Simulation summary

vdW-DF3-opt2 predicts that Nb2Te (P4/nmm) has a calculated VBM–CBM gap of 0.0 eV.

r2SCAN+rVV10 predicts that the neutral point defect Va_Se in In2Se5 (C2/m) (Se-rich regime) has an E_f of 1.1 eV.